Computed values

Calculations on Fr2PdC2 in P-3m1, no. 164 with r²SCAN yield an average electron effective mass of 0.48 m_0.

Calculations on K2Tl2HgBr6 in C2/m with r2SCAN+rVV10 yield an average electron effective mass of 1.40 m_0.

Calculations on rutile-type calcium dibromide with r2SCAN+rVV10 yield an average electron effective mass of 0.84 m_0.

Calculations on Tl3SmAc2Se6 in C2/m, no. 12 with r2SCAN+rVV10 yield an average electron effective mass of 0.85 m_0.

With r2SCAN+U, we obtain for distorted trirutile CrTa2O6 an average electron effective mass of 1.50 m_0.

With r²SCAN, we obtain for AcBrF2 in Cmcm, no. 63 an average electron effective mass of 0.41 m_0.

Calculations on HgCdTe2 in Pbcn, no. 60 with r2SCAN+rVV10 yield an average electron effective mass of 0.29 m_0.

Calculations on lanthanum sulphate (La2(SO4)3) in C2/c, no. 15 with r²SCAN yield an average electron effective mass of 23.00 m_0.

With r²SCAN, we obtain for CsIn(CO3)2 in R-3, no. 148 an average electron effective mass of 0.89 m_0.

Calculations on Rb3CeAc2O6 in C2/m, no. 12 with r2SCAN+U yield an average electron effective mass of 0.57 m_0.

Calculations on C12H13NO3 in P21, no. 4 with r2SCAN+rVV10 yield an average electron effective mass of 11.00 m_0.

With r²SCAN, we obtain for CsPr(CO3)2 in P-1, no. 2 an average electron effective mass of 2.10 m_0.